First-principles data

Compound & Symmetry & System & Theory & Lattice constant a [Å] & Lattice constant c [Å] & Mean distance from the doped site to its 3 nearest neighbours [Å] & Change in volume per atom [%] \\
\hline
Cr1 Cs1 S2 & R-3m & phosphorus-for-sulfur substitution, sublattice concentration 1/14 & DFT (r2SCAN) & 3.734 & 23.07 & 2.402 & 0.383 \\